Relaxed structures from a DFT study of Mn on Ge's site at the 90° Shockley partial in Ge (Fd-3m)

They can include metastable forms and reference structures, such as a clean host or a free molecule. Learned potentials proposed many of the starting structures, and made any amorphous part.

The defect in the dipole's cell (Ge575Mn, net moment 3 μB), relaxed in r2SCAN:
576
Lattice="19.6666 -19.7399 -0.006 21.9507 19.7399 -0.0039 0 0 16.0607" pbc="T T T"
Ge 17.175 -13.565 0.042
Ge 24.102 -13.559 0.038
Ge 19.489 -12.742 0.034
Ge 26.369 -12.69 0.029
Ge 12.453 -10.286 0.03
Ge 14.791 -9.451 -0.004
Ge 10.131 -6.041 0.047
Ge 32.068 6.045 0.045
Ge 34.402 6.947 0.044
Ge 27.415 9.458 -0.004
Ge 29.754 10.291 0.029
Ge 15.82 12.729 0.005
Ge 22.71 12.746 0.032
Ge 18.095 13.574 0.03
Ge 25.022 13.568 0.044
Ge 21.933 -16.856 0.095
Ge 17.274 -16.029 0.081
Ge 7.799 -6.945 0.052
Ge 10.12 -3.517 0.069
Ge 33.161 -2.996 0.089
Ge 5.273 -2.868 0.11
Ge 36.912 2.87 0.088
Ge 9.039 3.03 0.115
Ge 32.07 3.519 0.064
Ge 4.536 3.728 0.098
Ge 17.987 16.028 0.079
Ge 24.917 16.029 0.086
Ge 20.26 16.867 0.086
Ge 39.571 -0.416 0.154
Ge 2.581 0.423 0.193
Ge 37.183 0.401 0.188
Ge 4.937 -0.408 0.264
Ge 9.488 0.652 0.546
Ge 32.697 -0.624 0.565
Ge 11.865 0.669 1.49
Ge 30.334 -0.652 1.553
Ge 16.453 -0.412 1.764
Ge 18.815 0.414 1.829
Ge 25.726 0.428 1.811
Ge 29.775 -10.226 1.939
Ge 32.087 -7.091 1.936
Ge 25.225 -6.991 1.945
Ge 20.661 -6.163 1.945
Ge 27.525 -6.189 1.924
Ge 27.583 -3.751 1.893
Ge 20.772 -3.7 1.906
Ge 13.731 -3.627 1.897
Ge 29.892 -3.038 1.877
Ge 16.134 -2.862 1.893
Ge 23.103 -2.86 1.9
Ge 23.38 -0.406 1.85
Ge 19.103 2.868 1.889
Ge 26.066 2.876 1.907
Ge 12.308 3.051 1.863
Ge 21.437 3.708 1.903
Ge 28.466 3.652 1.921
Ge 14.621 3.757 1.876
Ge 14.678 6.198 1.918
Ge 21.545 6.171 1.942
Ge 16.977 7.006 1.935
Ge 10.12 7.1 1.938
Ge 12.432 10.236 1.944
Ge 20.657 -13.565 2.047
Ge 15.991 -12.747 2.045
Ge 22.951 -12.734 2.039
Ge 15.968 -10.273 2.008
Ge 22.914 -10.278 1.994
Ge 18.297 -9.455 1.995
Ge 11.288 -9.422 2.04
Ge 25.205 -9.436 1.983
Ge 18.332 -6.989 1.953
Ge 11.303 -6.911 2.042
Ge 34.355 -6.238 2.027
Ge 13.663 -6.114 1.957
Ge 28.539 6.133 1.968
Ge 7.849 6.256 2.048
Ge 30.901 6.923 2.041
Ge 23.876 6.996 1.954
Ge 30.918 9.433 2.039
Ge 16.996 9.456 1.971
Ge 23.908 9.462 1.994
Ge 19.29 10.287 1.989
Ge 26.238 10.281 2.008
Ge 19.248 12.744 2.031
Ge 26.212 12.754 2.045
Ge 21.541 13.573 2.043
Ge 18.469 -16.851 2.095
Ge 20.763 -16.022 2.092
Ge 13.666 -13.588 2.06
Ge 6.587 -6.145 2.064
Ge 34.291 -3.805 2.081
Ge 6.507 -3.67 2.103
Ge 36.515 -2.884 2.099
Ge 8.826 -2.767 2.116
Ge 33.375 2.778 2.109
Ge 5.686 2.896 2.116
Ge 35.695 3.677 2.089
Ge 7.909 3.825 2.11
Ge 21.43 16.031 2.087
Ge 23.723 16.858 2.099
Ge 1.45 -0.42 2.182
Ge 40.706 0.421 2.159
Ge 36.148 -0.432 2.267
Ge 6.051 0.445 2.293
Ge 8.431 -0.324 2.482
Ge 33.772 0.339 2.488
Ge 12.932 -0.31 3.574
Ge 29.277 0.322 3.624
Ge 15.333 0.427 3.748
Ge 26.879 -0.414 3.774
Ge 28.628 -9.445 3.949
Ge 28.631 -7.026 3.933
Ge 30.945 -6.322 3.932
Ge 24.115 -6.146 3.947
Ge 30.947 -3.921 3.902
Ge 17.281 -3.696 3.909
Ge 24.219 -3.688 3.909
Ge 19.641 -2.872 3.91
Ge 26.535 -2.861 3.889
Ge 12.56 -2.76 3.897
Ge 19.925 -0.417 3.852
Ge 22.274 0.43 3.863
Ge 29.647 2.775 3.91
Ge 15.672 2.875 3.877
Ge 22.564 2.885 3.912
Ge 17.99 3.699 3.9
Ge 24.923 3.711 3.92
Ge 11.257 3.932 3.896
Ge 18.092 6.161 3.939
Ge 11.262 6.333 3.933
Ge 13.577 7.036 3.932
Ge 19.495 -12.736 4.049
Ge 26.369 -12.69 4.043
Ge 12.454 -10.281 4.047
Ge 19.462 -10.274 4.007
Ge 26.338 -10.256 3.995
Ge 14.793 -9.448 4.011
Ge 21.772 -9.446 3.997
Ge 14.824 -6.963 3.97
Ge 21.804 -6.985 3.957
Ge 17.177 -6.164 3.955
Ge 25.028 6.177 3.961
Ge 20.404 6.994 3.954
Ge 27.38 6.98 3.979
Ge 13.579 9.454 3.952
Ge 20.434 9.455 3.992
Ge 27.412 9.463 4.015
Ge 15.869 10.267 3.989
Ge 22.745 10.283 4.006
Ge 29.752 10.294 4.046
Ge 15.836 12.702 4.033
Ge 22.71 12.746 4.044
Ge 18.104 13.568 4.047
Ge 21.932 -16.856 4.107
Ge 17.287 -16.02 4.098
Ge 17.183 -13.558 4.058
Ge 24.102 -13.559 4.053
Ge 7.798 -6.942 4.068
Ge 10.131 -6.04 4.062
Ge 10.119 -3.516 4.085
Ge 33.168 -3.018 4.109
Ge 5.273 -2.868 4.122
Ge 36.93 2.879 4.109
Ge 9.038 3.029 4.13
Ge 32.088 3.531 4.08
Ge 4.536 3.728 4.111
Ge 32.075 6.052 4.059
Ge 34.408 6.954 4.06
Ge 25.022 13.567 4.057
Ge 18.002 16.022 4.098
Ge 24.917 16.029 4.099
Ge 20.272 16.864 4.106
Ge 39.626 -0.413 4.191
Ge 2.578 0.422 4.195
Ge 37.273 0.419 4.244
Ge 4.934 -0.409 4.27
Ge 32.722 -0.643 4.557
Ge 9.485 0.65 4.562
Ge 30.358 -0.654 5.546
Ge 11.862 0.667 5.506
Ge 16.451 -0.412 5.785
Ge 25.775 0.423 5.81
Ge 32.088 -7.088 5.949
Ge 27.531 -6.182 5.936
Ge 20.777 -3.697 5.921
Ge 27.592 -3.743 5.901
Ge 13.73 -3.627 5.914
Ge 29.905 -3.037 5.888
Ge 16.133 -2.861 5.91
Ge 23.11 -2.855 5.913
Ge 23.412 -0.403 5.858
Ge 18.813 0.417 5.854
Ge 19.101 2.871 5.908
Ge 26.079 2.874 5.918
Ge 12.306 3.049 5.879
Ge 28.481 3.642 5.926
Ge 21.435 3.71 5.924
Ge 14.62 3.756 5.893
Ge 14.678 6.197 5.936
Ge 15.971 -10.27 6.023
Ge 22.917 -10.274 6.009
Ge 29.775 -10.225 5.953
Ge 18.301 -9.452 6.01
Ge 25.208 -9.432 5.998
Ge 18.335 -6.986 5.968
Ge 25.23 -6.986 5.959
Ge 20.665 -6.16 5.96
Ge 34.362 -6.248 6.041
Ge 13.662 -6.113 5.973
Ge 28.546 6.127 5.978
Ge 21.543 6.173 5.961
Ge 16.98 6.998 5.954
Ge 23.874 6.998 5.974
Ge 10.119 7.1 5.952
Ge 17.001 9.443 5.991
Ge 23.906 9.464 6.012
Ge 12.432 10.238 5.957
Ge 19.293 10.283 6.005
Ge 26.236 10.283 6.027
Ge 19.256 12.738 6.046
Ge 18.482 -16.847 6.113
Ge 20.772 -16.017 6.108
Ge 13.671 -13.586 6.076
Ge 20.663 -13.56 6.063
Ge 15.996 -12.744 6.06
Ge 22.955 -12.73 6.054
Ge 11.288 -9.421 6.055
Ge 11.303 -6.91 6.058
Ge 6.585 -6.142 6.08
Ge 34.303 -3.817 6.098
Ge 6.504 -3.667 6.118
Ge 36.525 -2.888 6.111
Ge 8.824 -2.767 6.131
Ge 33.386 2.776 6.121
Ge 5.683 2.896 6.131
Ge 35.704 3.679 6.106
Ge 7.906 3.825 6.125
Ge 7.848 6.256 6.063
Ge 30.905 6.924 6.056
Ge 30.919 9.434 6.054
Ge 26.21 12.756 6.062
Ge 21.548 13.569 6.059
Ge 21.441 16.026 6.104
Ge 23.731 16.857 6.115
Ge 1.481 -0.418 6.201
Ge 40.759 0.431 6.181
Ge 36.174 -0.433 6.276
Ge 6.041 0.443 6.307
Ge 8.424 -0.324 6.497
Ge 33.797 0.333 6.472
Ge 12.928 -0.31 7.59
Ge 29.319 0.328 7.643
Ge 26.915 -0.414 7.788
Ge 15.326 0.427 7.764
Ge 28.636 -7.022 7.946
Ge 30.95 -6.314 7.945
Ge 30.961 -3.911 7.916
Ge 17.286 -3.695 7.924
Ge 24.226 -3.683 7.922
Ge 19.647 -2.87 7.925
Ge 26.545 -2.858 7.901
Ge 12.558 -2.76 7.913
Ge 19.946 -0.415 7.867
Ge 22.307 0.427 7.879
Ge 29.663 2.782 7.922
Ge 15.67 2.873 7.893
Ge 22.574 2.883 7.928
Ge 17.988 3.7 7.918
Ge 24.936 3.703 7.936
Ge 11.256 3.933 7.911
Ge 11.261 6.335 7.949
Ge 13.575 7.04 7.948
Ge 19.465 -10.271 8.023
Ge 26.34 -10.253 8.009
Ge 14.795 -9.447 8.026
Ge 21.776 -9.443 8.012
Ge 28.63 -9.441 7.962
Ge 14.826 -6.961 7.985
Ge 21.808 -6.982 7.972
Ge 17.18 -6.162 7.971
Ge 24.119 -6.143 7.962
Ge 18.092 6.16 7.96
Ge 25.033 6.172 7.976
Ge 20.403 6.996 7.972
Ge 27.386 6.971 7.993
Ge 13.577 9.462 7.969
Ge 20.434 9.457 8.011
Ge 27.414 9.457 8.03
Ge 15.871 10.262 8.004
Ge 22.745 10.285 8.024
Ge 15.842 12.695 8.047
Ge 21.933 -16.855 8.126
Ge 17.294 -16.017 8.113
Ge 17.188 -13.555 8.073
Ge 24.103 -13.557 8.069
Ge 19.499 -12.734 8.064
Ge 26.371 -12.688 8.059
Ge 12.456 -10.28 8.061
Ge 7.797 -6.941 8.082
Ge 10.13 -6.039 8.078
Ge 10.118 -3.516 8.1
Ge 33.189 -3.023 8.121
Ge 5.273 -2.868 8.141
Ge 36.941 2.878 8.123
Ge 9.036 3.03 8.145
Ge 32.101 3.528 8.096
Ge 4.537 3.729 8.129
Ge 32.081 6.052 8.072
Ge 34.411 6.955 8.074
Ge 29.752 10.295 8.059
Ge 22.71 12.747 8.064
Ge 18.109 13.563 8.057
Ge 25.022 13.569 8.076
Ge 18.01 16.014 8.11
Ge 24.917 16.03 8.118
Ge 20.278 16.862 8.117
Ge 39.656 -0.413 8.189
Ge 2.58 0.423 8.224
Ge 37.321 0.422 8.234
Ge 4.936 -0.408 8.294
Ge 32.807 -0.636 8.569
Ge 9.481 0.651 8.577
Ge 11.859 0.668 9.521
Ge 30.435 -0.651 9.561
Ge 16.451 -0.412 9.795
Ge 25.828 0.415 9.84
Ge 27.535 -6.179 9.948
Ge 20.783 -3.696 9.935
Ge 27.601 -3.74 9.912
Ge 13.73 -3.627 9.929
Ge 29.912 -3.024 9.902
Ge 16.134 -2.862 9.924
Ge 23.12 -2.855 9.929
Ge 23.444 -0.405 9.882
Ge 18.814 0.416 9.861
Ge 19.103 2.869 9.921
Ge 26.095 2.87 9.937
Ge 12.305 3.05 9.894
Ge 28.498 3.631 9.947
Ge 21.437 3.71 9.936
Ge 14.618 3.757 9.908
Ge 15.971 -10.271 10.038
Ge 22.918 -10.274 10.025
Ge 29.775 -10.221 9.968
Ge 18.3 -9.453 10.025
Ge 25.21 -9.43 10.012
Ge 32.083 -7.072 9.971
Ge 18.336 -6.986 9.983
Ge 25.234 -6.985 9.973
Ge 20.667 -6.16 9.975
Ge 13.663 -6.113 9.988
Ge 28.551 6.119 9.995
Ge 14.678 6.198 9.95
Ge 21.545 6.172 9.975
Ge 16.978 7.002 9.972
Ge 23.876 6.997 9.986
Ge 10.119 7.104 9.968
Ge 16.999 9.449 10.012
Ge 23.908 9.463 10.026
Ge 12.429 10.248 9.976
Ge 19.291 10.287 10.023
Ge 26.237 10.282 10.04
Ge 18.475 -16.85 10.132
Ge 20.768 -16.019 10.126
Ge 13.67 -13.592 10.089
Ge 20.66 -13.562 10.08
Ge 15.995 -12.747 10.075
Ge 22.954 -12.73 10.07
Ge 11.289 -9.42 10.07
Ge 11.303 -6.91 10.072
Ge 34.367 -6.259 10.053
Ge 6.586 -6.144 10.096
Ge 34.295 -3.831 10.123
Ge 6.505 -3.668 10.136
Ge 36.524 -2.898 10.111
Ge 8.824 -2.767 10.148
Ge 33.401 2.721 10.115
Ge 5.686 2.897 10.148
Ge 35.701 3.668 10.117
Ge 7.908 3.827 10.141
Ge 7.848 6.258 10.078
Ge 30.906 6.929 10.064
Ge 30.919 9.437 10.066
Ge 19.251 12.742 10.066
Ge 26.211 12.755 10.077
Ge 21.544 13.572 10.077
Ge 21.435 16.029 10.123
Ge 23.726 16.859 10.135
Ge 1.465 -0.417 10.227
Ge 36.233 -0.435 10.244
Ge 40.731 0.424 10.214
Ge 6.046 0.445 10.326
Ge 8.427 -0.324 10.514
Ge 33.897 0.27 10.522
Ge 12.929 -0.309 11.603
Ge 29.438 0.295 11.721
Ge 26.978 -0.443 11.822
Ge 15.329 0.427 11.777
Ge 30.978 -3.852 11.943
Ge 17.285 -3.696 11.937
Ge 24.231 -3.687 11.938
Ge 19.646 -2.871 11.937
Ge 26.56 -2.878 11.926
Ge 12.559 -2.76 11.927
Ge 19.937 -0.416 11.874
Ge 22.294 0.428 11.878
Ge 29.69 2.773 11.945
Ge 15.671 2.874 11.907
Ge 22.573 2.883 11.938
Ge 17.989 3.699 11.931
Ge 24.935 3.705 11.944
Ge 11.256 3.934 11.927
Ge 19.461 -10.276 12.038
Ge 26.343 -10.247 12.025
Ge 14.795 -9.447 12.041
Ge 21.773 -9.447 12.027
Ge 28.635 -9.428 11.978
Ge 14.826 -6.961 12
Ge 21.808 -6.984 11.986
Ge 28.64 -7.004 11.963
Ge 30.952 -6.271 11.965
Ge 17.18 -6.163 11.985
Ge 24.121 -6.147 11.978
Ge 18.093 6.16 11.974
Ge 25.033 6.173 11.988
Ge 11.261 6.337 11.964
Ge 13.575 7.04 11.962
Ge 20.404 6.996 11.986
Ge 27.387 6.973 12.003
Ge 13.576 9.461 11.982
Ge 20.434 9.457 12.026
Ge 27.415 9.458 12.043
Ge 15.867 10.271 12.025
Ge 22.745 10.284 12.038
Ge 21.934 -16.854 12.142
Ge 17.279 -16.027 12.131
Ge 17.178 -13.564 12.089
Ge 24.105 -13.555 12.084
Ge 19.492 -12.739 12.081
Ge 26.373 -12.683 12.074
Ge 12.458 -10.279 12.075
Ge 7.799 -6.944 12.098
Ge 10.131 -6.04 12.093
Ge 10.119 -3.517 12.115
Ge 33.186 -2.863 12.059
Ge 36.922 2.863 12.139
Ge 32.115 3.541 12.08
Ge 4.538 3.73 12.145
Ge 32.082 6.059 12.075
Ge 34.411 6.957 12.085
Ge 29.754 10.292 12.075
Ge 15.831 12.71 12.073
Ge 22.71 12.747 12.079
Ge 18.102 13.572 12.079
Ge 25.022 13.568 12.09
Ge 17.993 16.025 12.126
Ge 24.917 16.03 12.134
Ge 20.267 16.864 12.139
Ge 5.273 -2.868 12.157
Ge 39.614 -0.415 12.233
Ge 2.579 0.423 12.241
Ge 9.038 3.03 12.16
Ge 4.935 -0.408 12.31
Ge 37.251 0.397 12.283
Mn 32.406 -0.488 12.385
Ge 9.485 0.652 12.592
Ge 11.863 0.669 13.536
Ge 30.374 -0.624 13.836
Ge 16.451 -0.412 13.809
Ge 25.792 0.416 13.823
Ge 27.593 -3.76 13.948
Ge 20.779 -3.7 13.948
Ge 13.73 -3.627 13.943
Ge 29.891 -3.018 13.947
Ge 16.134 -2.862 13.938
Ge 23.114 -2.859 13.941
Ge 23.42 -0.408 13.873
Ge 18.813 0.415 13.874
Ge 19.103 2.869 13.935
Ge 26.088 2.869 13.943
Ge 12.307 3.051 13.909
Ge 28.489 3.637 13.949
Ge 21.437 3.709 13.948
Ge 14.62 3.757 13.922
Ge 22.913 -10.279 14.04
Ge 29.774 -10.22 13.983
Ge 18.295 -9.459 14.04
Ge 25.204 -9.437 14.029
Ge 32.077 -7.076 13.974
Ge 18.333 -6.991 13.998
Ge 25.225 -6.995 13.992
Ge 20.664 -6.164 13.989
Ge 27.524 -6.193 13.973
Ge 13.663 -6.114 14.002
Ge 28.549 6.122 14.005
Ge 14.678 6.198 13.965
Ge 21.545 6.172 13.988
Ge 16.979 7.001 13.986
Ge 23.876 6.997 14
Ge 10.119 7.105 13.983
Ge 16.998 9.449 14.026
Ge 23.908 9.463 14.04
Ge 12.429 10.245 13.985
Ge 19.291 10.288 14.038
Ge 18.473 -16.852 14.146
Ge 20.765 -16.021 14.14
Ge 13.653 -13.604 14.103
Ge 20.658 -13.565 14.094
Ge 15.982 -12.758 14.09
Ge 22.951 -12.734 14.085
Ge 15.964 -10.279 14.053
Ge 11.289 -9.423 14.085
Ge 11.304 -6.912 14.087
Ge 34.334 -6.201 14.057
Ge 6.586 -6.144 14.111
Ge 34.254 -3.747 14.081
Ge 36.501 -2.882 14.133
Ge 33.336 2.758 14.14
Ge 35.674 3.651 14.13
Ge 7.848 6.258 14.093
Ge 30.909 6.918 14.08
Ge 30.92 9.429 14.083
Ge 26.238 10.281 14.054
Ge 19.249 12.745 14.081
Ge 26.212 12.755 14.092
Ge 21.544 13.571 14.092
Ge 21.432 16.028 14.137
Ge 23.724 16.857 14.149
Ge 6.506 -3.669 14.15
Ge 8.825 -2.767 14.162
Ge 1.465 -0.419 14.243
Ge 40.731 0.425 14.228
Ge 5.686 2.897 14.163
Ge 7.909 3.827 14.156
Ge 36.014 -0.448 14.262
Ge 6.047 0.445 14.341
Ge 33.532 0.275 14.441
Ge 8.429 -0.324 14.529
Ge 12.931 -0.31 15.618
Ge 29.175 0.341 15.747
Ge 15.33 0.426 15.792
Ge 26.527 -2.876 15.94
Ge 12.559 -2.76 15.942
Ge 19.937 -0.418 15.886
Ge 26.819 -0.424 15.853
Ge 22.294 0.426 15.89
Ge 15.672 2.874 15.921
Ge 17.99 3.698 15.946
Ge 11.258 3.935 15.941
Ge 26.337 -10.256 16.041
Ge 21.769 -9.45 16.042
Ge 28.628 -9.445 15.996
Ge 14.824 -6.964 16.015
Ge 21.801 -6.989 16.003
Ge 28.631 -7.027 15.982
Ge 30.945 -6.323 15.982
Ge 17.178 -6.165 16
Ge 24.111 -6.152 15.994
Ge 30.947 -3.923 15.958
Ge 17.284 -3.697 15.952
Ge 24.212 -3.694 15.958
Ge 19.645 -2.873 15.951
Ge 29.623 2.781 15.972
Ge 22.571 2.882 15.952
Ge 24.932 3.705 15.956
Ge 18.093 6.159 15.988
Ge 25.033 6.173 16.002
Ge 11.261 6.337 15.978
Ge 13.576 7.041 15.976
Ge 20.404 6.996 16
Ge 27.386 6.973 16.017
Ge 13.575 9.462 15.994
Ge 20.434 9.457 16.04
Ge 15.861 10.285 16.028
Ge 19.458 -10.279 16.053
Ge 22.746 10.284 16.052
